cubic Ba6Bi2NS [Fm-3m] | r²SCAN+rVV10 | Ba 5p electron count per atom (filled states): 6.0 | barium 5p band centre (filled states only, Fermi level at zero): -14.72 eV | Bi 6s electron count per atom (filled states): 1.9 | bismuth 6s band centre (filled states only, Fermi level at zero): -10.78 eV | Bi 6p electron count per atom (filled states): 4.7 | bismuth 6p band centre (filled states only, Fermi level at zero): -2.28 eV
monoclinic Al2Ca2Ga3 [C2/m] | r2SCAN | stiffness coefficient c46: -5.1 GPa
monoclinic Eu2FeO6V [P21/c] | HSE06 | size of the largest magnetic moment inside any europium atomic sphere: 6.25 μ_B | size of the largest magnetic moment inside any iron atomic sphere: 3.98 μ_B | size of the largest magnetic moment inside any vanadium atomic sphere: 0.83 μ_B | size of the largest magnetic moment inside any oxygen atomic sphere: 0.12 μ_B
tetragonal NiSn3Y [I4mm] | r2SCAN | N(EF): 0.39 per eV per atom
monoclinic CoLi2O4Sn [C2] | r²SCAN+U | conduction-band effective mass at 2° from the normal to the (001) plane: 0.50 m_e | me* perpendicular to that axis: 0.40 m_e
trigonal KLiO4S [P31c] | r2SCAN | potassium electric field gradient (Vzz): -1.50 ×10²¹ V/m² | EFG asymmetry parameter η at the K site: 0.00 | unsigned quadrupole coupling constant (QCC) of K: 2.19 MHz | highest ν_NQR(K): 1.10 MHz | lithium electric field gradient (Vzz): 0.053 ×10²¹ V/m² | EFG asymmetry parameter η at the Li site: 0.00
orthorhombic Cd2MgS3 [Imm2] | r2SCAN | shear modulus G: 18.3 GPa | Young's modulus of elasticity: 49.9 GPa | Poisson ratio: 0.36 | density: 3.91 g/cc | bulk modulus −V(∂P/∂V): 60.1 GPa | universal anisotropy index A^U: 1.3
tetragonal Br4Cs2I2V [I4/mmm] | r²SCAN+U+rVV10 shifted to the HSE06 gap | long-wavelength limit of the optical refractive index n∞: 2.22 | ε∞: 4.94 | n at 589 nm: 2.02 | zero-frequency electronic birefringence Δn(0): 0.106 | birefringence Δn at 589 nm: 0.513 | direct-transition absorption onset at α = 1 × 10⁴ cm⁻¹: 1.42 eV
cubic CdCs2H6Ni [Fm-3m] | HSE06 | theoretical minimum vertical gap between the valence and conduction bands: 2.36 eV | theoretical electronic band gap Eg with SOC included: 2.30 eV
monoclinic N6NbTi5 [C2/m] | r2SCAN | ρλ along the worst axis: 7.31 ×10⁻¹⁶ Ω m²
tetragonal Sc2ZnZr2 [I4/mmm] | r2SCAN | scandium 3d density of states at the Fermi energy per eV per scandium atom: 0.93 | zirconium 4d density of states at the Fermi energy per eV per zirconium atom: 1.15 | zinc 3d density of states at the Fermi energy per eV per zinc atom: 0.010
monoclinic CrO12P4 [P21] | r²SCAN+U | average Cr Bader charge: 2.18 e | average P Bader charge: 3.88 e | average O Bader charge: -1.47 e
monoclinic H8LuN4Rb [C2/c] | r2SCAN | distance to the convex hull: 0.0 meV atom⁻¹ | cohesive energy Ec: 3.69 eV/atom | density: 3.41 g/cc
monoclinic Br6K2MgMn [P21/c] | r²SCAN+U+rVV10 | unsigned quadrupole coupling constant (QCC) of Mg: 0.619 MHz | highest ν_NQR(Mg): 0.179 MHz | manganese electric field gradient (Vzz): 0.38 ×10²¹ V/m² | EFG asymmetry parameter η at the Mn site: 0.45 | unsigned quadrupole coupling constant (QCC) of Mn: 3.06 MHz | highest ν_NQR(Mn): 0.885 MHz
Cu2InGe [P21/m] | r2SCAN | stiffness coefficient c44: 47.3 GPa | stiffness coefficient c55: 14.9 GPa | stiffness coefficient c66: 61.7 GPa | stiffness coefficient c15: 2.2 GPa | stiffness coefficient c25: -5.2 GPa | stiffness coefficient c35: -20.5 GPa
tetragonal AlPd2Zr3 [P4/mmm] | r2SCAN | interband contribution to ε2 at 3 eV: 11 | interband contribution to ε2 at 5 eV: 10
cubic As2Ba4S [Fd-3m] | r²SCAN+rVV10 | average Ba Bader charge: 1.33 e | average As Bader charge: -1.89 e | average S Bader charge: -1.54 e
monoclinic MnRu5 [Cm] | r2SCAN | largest sphere-integrated spin magnetic moment: 3.30 μ_B
orthorhombic AsSbSr [Cmm2] | r²SCAN+rVV10 | strontium electric field gradient (Vzz): 0.38 ×10²¹ V/m² | EFG asymmetry parameter η at the Sr site: 0.41 | unsigned quadrupole coupling constant (QCC) of Sr: 2.77 MHz | highest ν_NQR(Sr): 0.455 MHz | arsenic electric field gradient (Vzz): 25.0 ×10²¹ V/m² | EFG asymmetry parameter η at the As site: 0.60
rhombohedral C4Zr5 [R-3m] | r2SCAN | dNN(Zr–C): 2.25 Å
LaNbGa [P4/nmm] | r2SCAN | shear modulus G: 20.7 GPa | Young's modulus of elasticity: 54.3 GPa | Poisson ratio: 0.31 | density: 6.74 g/cc | bulk modulus −V(∂P/∂V): 43.4 GPa | universal anisotropy index A^U: 3.6
Rb7Cu3O8 [P1] | r2SCAN | average Rb Bader charge: 0.82 e | average Cu Bader charge: 1.15 e | average O Bader charge: -1.15 e
MgCuIn2 [Cmcm] | r2SCAN | plasma energy ħω_p: 6.31 eV | Fermi-surface rms average of vF: 11.1 ×10⁵ m/s | product of resistivity and mean free path: 14.4 ×10⁻¹⁶ Ω m² | minimum unscreened plasma frequency: 5.27 eV | ħω_p (max): 6.83 eV | ρ0λ along the best axis: 12.5 ×10⁻¹⁶ Ω m²
rhombohedral Br8CsTlV2 [R-3] | r²SCAN+U+rVV10 | size of the spin moment per vanadium atom with spin-orbit interaction included: 1.76 μ_B | net μ_spin (SOC): 4.00 μB per formula unit
rhombohedral MnNiTe3 [R-3] | r2SCAN | B0: 51 GPa
monoclinic CuH2O7P2 [C2/c] | r²SCAN+rVV10 | electron effective mass mn* (density of states): 22 m_e | conduction-band effective DOS at room temperature: 2.6e+21 cm⁻³ | separation between the lowest conduction band and the next one of the same spin: 3.06 eV | effective mass (holes): 11 m_e | mdh*: 10 m_e | effective valence band density of states (300 K): 8.1e+20 cm⁻³
ScAlSi2 [I-4m2] | r2SCAN | heat of formation: -0.32 eV/atom
rhombohedral CaGe7Ir3 [R-3c] | r2SCAN | interband contribution to ε2 at 0.5 eV: 25 | interband contribution to ε2 at 0.75 eV: 19 | interband contribution to ε2 at 1 eV: 14 | interband contribution to ε2 at 1.25 eV: 18 | interband contribution to ε2 at 1.5 eV: 20 | interband contribution to ε2 at 2 eV: 20
FeGe2 [Fm-3m] | r2SCAN | interband contribution to ε2 at 3 eV: 22 | interband contribution to ε2 at 5 eV: 12
tetragonal MgNiRh2 [I-4m2] | r2SCAN | R at λ = 450 nm: 68 % | R at λ = 550 nm: 70 % | R at λ = 633 nm: 65 % | R at λ = 650 nm: 65 %
T′-CuLa2O4 | r2SCAN | largest sphere-integrated spin magnetic moment: 0.48 μ_B; vs measured: CuLa2O4 (Cmce): ordered moment = 0.5 μB (for Cu, approximate value)
orthorhombic As2O9Pu2 [C2221] | r²SCAN+U | valence band edge splitting ΔEv between spin channels: 1.16 eV | opposite-spin conduction band edge above the CBM: 1.18 eV